According to r2SCAN, with independent particles, monoclinic Ba<sub>12</sub>Ir<sub>2</sub>Au<sub>5</sub> in C2/m, no. 12 has an extinction coefficient κ of the film at a wavelength of 365 nm of 1.42 and an optical constant n of the film at a wavelength of 365 nm of 1.61.
At the r2SCAN, with independent particles level, cubic Ca<sub>3</sub>Ni<sub>4</sub>Ga<sub>4</sub> in I-43m, no. 217 shows an extinction coefficient κ of the film at a wavelength of 365 nm of 2.14 and an optical constant n of the film at a wavelength of 365 nm of 1.93.
At the r2SCAN with the gap of HSE06, with independent particles level, alpha-MnMoO4-type CrVO<sub>4</sub> shows an extinction coefficient κ of the film at a wavelength of 365 nm of 0.00 and an optical constant n of the film at a wavelength of 365 nm of 2.66.
At the r2SCAN, with independent particles level, Er2ZnGe4 in Amm2 shows an extinction coefficient κ of the film at a wavelength of 365 nm of 3.09 and an optical constant n of the film at a wavelength of 365 nm of 2.68.
At the r2SCAN, with independent particles level, YCo2Ge2 in I4/mmm shows an extinction coefficient κ of the film at a wavelength of 365 nm of 1.96 and an optical constant n of the film at a wavelength of 365 nm of 2.61.
According to r2SCAN, with independent particles, orthorhombic BaBi<sub>2</sub>O<sub>5</sub> in Cmcm, no. 63 has an extinction coefficient κ of the film at a wavelength of 365 nm of 0.49 and an optical constant n of the film at a wavelength of 365 nm of 1.94.
At the r2SCAN, with independent particles level, Ti2ZnB2 in P-6m2, hexagonal shows an extinction coefficient κ of the film at a wavelength of 365 nm of 2.50 and an optical constant n of the film at a wavelength of 365 nm of 2.73.
At the r2SCAN+rVV10, with independent particles level, rhombohedral Sc<sub>5</sub>SbTe<sub>4</sub> in R-3m, no. 166 shows an extinction coefficient κ of the film at a wavelength of 365 nm of 1.45 and an optical constant n of the film at a wavelength of 365 nm of 2.75.